Simulation summary

| Compound | System | Theory | Remark | Initial-state In 1s binding energy relative to the average for indium in the defect-free film [eV] | Defect-induced initial-state shift in the In 1s binding energy of the same atom [eV] |
|---|---|---|---|---|---|
| amorphous InGaZnO4 (cooled at 270 K/ps) | In atom (bonded to 5 O; 2.97 Å from the defect) at an O vacancy holding one H (charge -1; as H on metal; the missing O was bonded to 2 In and 2 Ga; nearest metals Ga at 2.1 Å, In at 2.4 Å, Ga at 2.4 Å, In at 2.8 Å and In at 3.2 Å) | r2SCAN meta-GGA | not checked against measurements; a learned potential made the glass; it may ionize in a larger cell; metals trap two of the electrons, and in HSE06 such forms are almost never as stable as charge +1; includes a lasting rearrangement of the glass; without the cell's charged background, about 0.2 eV higher per unit of positive charge; with the core hole its sign may differ | -0.08 | -0.19 |